{"compound": "barium zinc oxide BaZn2O3", "space_group": "Immm, orthorhombic", "method": "DD-r2SCANH with spin-orbit coupling", "computed Eg [eV]": 4.1}
{"compound": "BeHCl", "space_group": "Cmc2_1, orthorhombic", "method": "DFT-HSE06", "computed Eg [eV]": 6.8}
{"compound": "neodymium cadmium oxide Nd3CdO", "space_group": "Pm-3m, cubic", "method": "DFT-r2SCAN", "remark": "4f levels left out", "computed Eg [eV]": 0.0}
{"compound": "BaZnOTe", "space_group": "Cmcm, orthorhombic", "method": "DFT-HSE06", "computed Eg [eV]": 2.5}